First-principles data

Within r2SCAN, orthorhombic SnZnBeGeP₄ [Ama2, no. 40] is found to have a cell volume per atom of 20.0 Å³/atom. Within r2SCAN, hexagonal Ni₆MgAs₄ [P-6m2, no. 187] is found to have an average DOS within approximately ±0.4 eV of the Fermi level of 0.529 states/eV per atom. Within PET-OMat-S (machine-learned potential), AuZnGa2 [Cmcm] is found to have a cell volume per atom of 18.4 Å³/atom. Within r2SCAN, VMn2GaO6 [R3] (+1.6% biaxial strain in the (0001) plane) is found to have an average DOS within approximately ±0.2 eV of the Fermi level of 0.264 states/eV per atom, a spin polarization near EF of 100 %, a maximum site-projected spin moment of 4.168 μ_B, a strain energy Es of 5.493 meV atom⁻¹ and an average in-plane normal stress (+ tensile, − compressive) of 5.551 GPa. Within rVV10, InSe [C2/m] (-1% uniaxial strain along [100]) (remark: doubtful: it relaxed to a cell whose proportions differ from the given one's by over 8%) is found to have a cell volume per atom of 28.0 Å³/atom. Within rVV10, hexagonal Al₂Cu₃Ta [P6₃/mmc, no. 194] is found to have a computed energy gap of 0.00 eV. Within r2SCAN+rVV10, hexagonal Ga₂Co₂S₅ [P6₃/mmc, no. 194] (in the Fe₂Ga₂S₅ lattice) is found to have a mean distance to the closest neighbouring atom of 2.269 angstrom and a Co-site bond length averaged over the 7 nearest neighbours of 2.391 angstrom. monoclinic Al₃SiCP₂N [Pm, no. 6] (ordered, space group Pm, 46% unlike pairs) was studied in WC (remark: doubtful: it includes the strain energy of another functional's geometry), where its energy difference ΔE with respect to the Pm arrangement having 62% dissimilar-atom pairs equals 90.81 meV atom⁻¹. Within PBEsol, tetragonal Al₈Ga₄PtCoY₂ [I4/mmm, no. 139] (remark: doubtful) is found to have an average DOS within approximately ±0.4 eV of the Fermi level of 0.287 states/eV per atom. rhombohedral PdPt₃Se₈ [R-3m, no. 166] (shear strain of +3.6% between the [11-20] and [0001] directions) was studied in r2SCAN+D3(BJ), where its average DOS within approximately ±0.4 eV of the Fermi level equals 0.133 states/eV per atom, its strain energy Es equals 0.710 meV atom⁻¹ and its τ equals 0.268 GPa. MnRuFeAl [F-43m] was studied in optPBE-vdW (remark: not the ground state), where its E_form equals -0.28 eV atom⁻¹. trigonal Sn₃Se₂Te₄ [P-3m1, no. 164] was studied in HSE06+D3(BJ), where its computed energy gap equals 0.00 eV.